Simulation summary

When the (010) surface of GaAlS2Se [Cm] (11.2 Å film) is calculated with r2SCAN+rVV10, the ionization energy is 6.31 eV.